r2SCAN meta-GGA predicts that a vacancy-ordered double perovskite Rb2PtI6(1 1 1) slab has a surface energy of 0.07 J/m2. r2SCAN meta-GGA gives a tetragonal Mg15PtHf16N32(0 0 1) slab (P-4m2) a surface energy of 1.23 J/m2. r2SCAN meta-GGA gives a trigonal Sc3C2(0001) slab (P3m1) a surface energy of 1.24 J/m2. r2SCAN meta-GGA gives the (121) surface of ErRh3Si2 (Imma) a surface energy of 1.96 J/m2. r2SCAN meta-GGA predicts that a 4H-AlN(10-10) slab has a surface energy of 2.79 J/m2. r2SCAN meta-GGA gives a defect chalcopyrite HgGa2S4(1 0 1) slab a surface energy of 0.45 J/m2. r²SCAN+U predicts that a tetragonal CaCu2O4(1 0 1) slab (I41/a) (remark: may be polar) has a surface energy of 1.60 J/m2. r2SCAN meta-GGA gives a tetragonal TiGeSb(1 1 3) slab (P4/nmm) a surface energy of 1.12 J/m2. r2SCAN meta-GGA gives the (110) surface of TiGe2O6 (Pnnm) a surface energy of 1.22 J/m2. r2SCAN meta-GGA gives a tetragonal YCuF4(2 1 1) slab (I41/a) (remark: perhaps lowered by a distortion) a surface energy of 0.42 J/m2. r²SCAN+rVV10 gives a cubic Ba6RuSn2(3 3 1) slab (Fm-3m) a surface energy of 0.53 J/m2. r²SCAN+rVV10 predicts that a monoclinic Mg3Zn12GeF32(0 1 0) slab (C2) has a surface energy of 0.78 J/m2. r2SCAN meta-GGA predicts that an orthorhombic Zr2RhB6(3 1 1) slab (Pbam) has a surface energy of 2.14 J/m2. r2SCAN meta-GGA predicts that the (100) surface of TiMo2B2 (P4/mbm) has a surface energy of 3.57 J/m2. r2SCAN meta-GGA predicts that an orthorhombic HfNb3Re2B4(1 2 2) slab (Amm2) has a surface energy of 3.14 J/m2. r2SCAN meta-GGA gives an orthorhombic ThNiGe2(1 1 0) slab (Cmcm) (non-spin-polarized) a surface energy of 1.36 J/m2.